Calculated properties

HfTi4N6 (Cmcm) by r²SCAN => number of 5d electrons per hafnium atom in filled states 2.0, Hf 5d-band center vs. E_F (occupied states) -4.80 eV, number of 3d electrons per titanium atom in filled states 2.3, Ti 3d-band center vs. E_F (occupied states) -4.32 eV, number of 2p electrons per nitrogen atom in filled states 4.2, N 2p-band center vs. E_F (occupied states) -4.63 eV
KMg3AlSi3O10(OH)2 (P1) by r²SCAN => number of 3p electrons per potassium atom in filled states 6.0, DOS-weighted average of E − E_VBM over occupied K 3p states -11.36 eV, number of 3p electrons per aluminum atom in filled states 0.7, DOS-weighted average of E − E_VBM over occupied Al 3p states -2.87 eV, number of 1s electrons per hydrogen atom in filled states 0.3, DOS-weighted average of E − E_VBM over occupied H 1s states -5.38 eV
Ta4GaSiC2 (P-6m2) by r²SCAN => number of 3p electrons per silicon atom in filled states 2.9, Si 3p-band center vs. E_F (occupied states) -3.69 eV, number of 2p electrons per carbon atom in filled states 3.2, C 2p-band center vs. E_F (occupied states) -5.22 eV
MgNiCoF6 (P-31c) by r2SCAN+U => number of 3d electrons per nickel atom in filled states 8.1, DOS-weighted average of E − E_VBM over occupied Ni 3d states -2.49 eV, number of 3d electrons per cobalt atom in filled states 7.1, DOS-weighted average of E − E_VBM over occupied Co 3d states -2.06 eV, number of 2p electrons per fluorine atom in filled states 5.8, DOS-weighted average of E − E_VBM over occupied F 2p states -3.89 eV
monoclinic RbThReN4 (P2_1/m, #11) by r²SCAN => number of 4p electrons per rubidium atom in filled states 6.0, DOS-weighted average of E − E_VBM over occupied Rb 4p states -9.99 eV, number of 6d electrons per thorium atom in filled states 1.6, DOS-weighted average of E − E_VBM over occupied Th 6d states -2.57 eV, number of 5f electrons per thorium atom in filled states 0.6, DOS-weighted average of E − E_VBM over occupied Th 5f states -1.28 eV
cubic MnIrZnGa (F-43m, #216) by r²SCAN => number of 4s electrons per gallium atom in filled states 1.3, Ga 4s-band center vs. E_F (occupied states) -7.96 eV, number of 4p electrons per gallium atom in filled states 2.8, Ga 4p-band center vs. E_F (occupied states) -4.36 eV
monoclinic Fe3GeC (C2/c, #15) by r²SCAN => number of 3d electrons per iron atom in filled states 6.7, Fe 3d-band center vs. E_F (occupied states) -2.99 eV, number of 4s electrons per germanium atom in filled states 1.5, Ge 4s-band center vs. E_F (occupied states) -9.99 eV, number of 4p electrons per germanium atom in filled states 3.1, Ge 4p-band center vs. E_F (occupied states) -4.42 eV
LaPd4In2Ga (R-3m) by r²SCAN => number of 4p electrons per gallium atom in filled states 2.1, Ga 4p-band center vs. E_F (occupied states) -4.12 eV
triclinic C18H14N2O4 (P-1, #2) by r2SCAN+rVV10 => number of 2p electrons per carbon atom in filled states 2.7, DOS-weighted average of E − E_VBM over occupied C 2p states -4.46 eV, number of 1s electrons per hydrogen atom in filled states 0.7, DOS-weighted average of E − E_VBM over occupied H 1s states -5.54 eV, number of 2p electrons per oxygen atom in filled states 4.7, DOS-weighted average of E − E_VBM over occupied O 2p states -2.95 eV
orthorhombic LaYIn2 (Pmmm, #47) by r²SCAN => number of 5d electrons per lanthanum atom in filled states 2.2, La 5d-band center vs. E_F (occupied states) -1.76 eV, number of 4f electrons per lanthanum atom in filled states 0.1, La 4f-band center vs. E_F (occupied states) -1.05 eV, number of 4d electrons per yttrium atom in filled states 2.0, Y 4d-band center vs. E_F (occupied states) -1.95 eV
tetragonal ZrTaV2Ge2 (P4mm, #99) by r²SCAN => number of 4s electrons per germanium atom in filled states 1.3, Ge 4s-band center vs. E_F (occupied states) -9.67 eV, number of 4p electrons per germanium atom in filled states 3.1, Ge 4p-band center vs. E_F (occupied states) -3.59 eV
orthorhombic RbK2GaSb2 (Ibam, #72) by r2SCAN+rVV10 => number of 4p electrons per rubidium atom in filled states 6.0, DOS-weighted average of E − E_VBM over occupied Rb 4p states -12.42 eV, number of 3p electrons per potassium atom in filled states 6.0, DOS-weighted average of E − E_VBM over occupied K 3p states -14.71 eV, number of 4s electrons per gallium atom in filled states 1.2, DOS-weighted average of E − E_VBM over occupied Ga 4s states -6.10 eV
trigonal TlCrWO6 (P312, #149) by r2SCAN+U => number of 5d electrons per tungsten atom in filled states 2.9, DOS-weighted average of E − E_VBM over occupied W 5d states -5.16 eV, number of 2p electrons per oxygen atom in filled states 4.9, DOS-weighted average of E − E_VBM over occupied O 2p states -3.42 eV
triclinic Na2Co(SeO4)2·2H2O (P-1, #2) by r2SCAN+U => number of 2p electrons per oxygen atom in filled states 5.0, DOS-weighted average of E − E_VBM over occupied O 2p states -3.17 eV
MgRuAl4 (Pmma) by r²SCAN => number of 4d electrons per ruthenium atom in filled states 7.8, Ru 4d-band center vs. E_F (occupied states) -2.75 eV, number of 3p electrons per aluminum atom in filled states 2.3, Al 3p-band center vs. E_F (occupied states) -3.72 eV
orthorhombic BaSrCa2S4 (Imma, #74) by r2SCAN+rVV10 => number of 5p electrons per barium atom in filled states 6.0, DOS-weighted average of E − E_VBM over occupied Ba 5p states -11.44 eV, number of 3p electrons per sulfur atom in filled states 5.5, DOS-weighted average of E − E_VBM over occupied S 3p states -1.19 eV
tetragonal Sc2MgIr4Al (P4/mmm, #123) by r²SCAN => number of 3d electrons per scandium atom in filled states 1.9, Sc 3d-band center vs. E_F (occupied states) -2.74 eV, number of 5d electrons per iridium atom in filled states 8.2, Ir 5d-band center vs. E_F (occupied states) -2.57 eV, number of 3p electrons per aluminum atom in filled states 2.3, Al 3p-band center vs. E_F (occupied states) -3.81 eV
tetragonal Hf4AlGe7 (I-4m2, #119) by r²SCAN => number of 5d electrons per hafnium atom in filled states 3.3, Hf 5d-band center vs. E_F (occupied states) -2.94 eV, number of 3p electrons per aluminum atom in filled states 2.0, Al 3p-band center vs. E_F (occupied states) -4.25 eV, number of 4s electrons per germanium atom in filled states 1.3, Ge 4s-band center vs. E_F (occupied states) -9.09 eV
hexagonal Ba3Rh(CN)3 (P6_3/m, #176) by r²SCAN => number of 2p electrons per nitrogen atom in filled states 3.9, DOS-weighted average of E − E_VBM over occupied N 2p states -5.49 eV
monoclinic Fe2HBr8 (C2/m, #12) by r2SCAN+U+rVV10 => number of 3d electrons per iron atom in filled states 6.0, DOS-weighted average of E − E_VBM over occupied Fe 3d states -5.41 eV, number of 1s electrons per hydrogen atom in filled states 0.6, DOS-weighted average of E − E_VBM over occupied H 1s states -5.30 eV, number of 4p electrons per bromine atom in filled states 5.3, DOS-weighted average of E − E_VBM over occupied Br 4p states -1.59 eV
Na5YW4O16 (I41/a) by r²SCAN => number of 4d electrons per yttrium atom in filled states 1.1, DOS-weighted average of E − E_VBM over occupied Y 4d states -2.86 eV, number of 5d electrons per tungsten atom in filled states 3.2, DOS-weighted average of E − E_VBM over occupied W 5d states -3.48 eV, number of 2p electrons per oxygen atom in filled states 4.9, DOS-weighted average of E − E_VBM over occupied O 2p states -1.88 eV
tetragonal Ba2Cr3As2O2 (I4/mmm, #139) by r²SCAN => number of 5p electrons per barium atom in filled states 5.9, Ba 5p-band center vs. E_F (occupied states) -12.92 eV, number of 3d electrons per chromium atom in filled states 4.8, Cr 3d-band center vs. E_F (occupied states) -1.89 eV, number of 4s electrons per arsenic atom in filled states 1.7, As 4s-band center vs. E_F (occupied states) -10.78 eV
Cr(SO4)2Cl (C2/m) by r2SCAN+U+rVV10 => number of 2p electrons per oxygen atom in filled states 4.8, O 2p-band center vs. E_F (occupied states) -3.53 eV
triclinic C12H11BrN2O (P-1, #2) by r2SCAN+rVV10 => number of 2p electrons per nitrogen atom in filled states 3.4, DOS-weighted average of E − E_VBM over occupied N 2p states -3.73 eV, number of 4p electrons per bromine atom in filled states 5.0, DOS-weighted average of E − E_VBM over occupied Br 4p states -2.87 eV